First-principles data

At the GGA-PBEsol level, orthorhombic HfTi2NbSi8 (space group Amm2) (+3% equibiaxial strain in (001)) shows a longest distance from Hf to its first shell of neighbours of 2.876 Å and a strain normal to the (001) plane of -2.289 %.